| Compound | Space group | Case | Functional | Remark | f-electron spin density integrated over the atomic PAW sphere [electrons] |
|---|---|---|---|---|---|
| HfO2 | Pca21 | Sr on Hf's site next to Sr on Hf's site, charge -1, spin 1/2, about C1 symmetry, nucleus: Sr with 8 O at 2.33 to 2.96 Å, part of the defect, 2.33 Å from the atom with the most spin | HSE | the electron may be partly the host's own | 0.003 |
| monoclinic ZrO2 | - | C at the O position paired with Hf at the Zr position (C(O)–Hf(Zr)), charge -1, spin 1/2, on the O site with 4 Zr at a mean 2.21 Å, about C1 symmetry, nucleus: Zr with 6 O at 2.06 to 2.33 Å and 1 C at 2.19 Å, 2.19 Å from the atom with the most spin | HSE | this charge is never the stable one | 0.001 |